First-principles data

clean (0001) surface of β-Si3N4, Xe atom (bonded to Si of the surface) of reacted XeF2 (split into Xe (on Si) and 2 × F (on Si)), coverage 0.67 per nm² by HSE06 ΔSCF on r2SCAN+rVV10 geometries (remark: not checked against measurements; the surface is metastable, as it has a lower form; other products may be lower; less sure, as electrons probably drifted into a level that the hole pulls down) -> core-level Xe 3d5/2 binding-energy shift (relative to Xe bonded to 2 F in gaseous XeF2) -2.92 eV
clean m-HfO2(001), Xe atom (bonded to Hf of the surface) of reacted XeF2 (split into Xe (on Hf) and 2 × F (on Hf)), coverage 0.95 per nm² by HSE06 ΔSCF on r2SCAN+rVV10 geometries (remark: not checked against measurements; the surface is metastable, as it has a lower form; other products may be lower) -> core-level Xe 3d5/2 binding-energy shift (relative to Xe bonded to 2 F in gaseous XeF2) -4.17 eV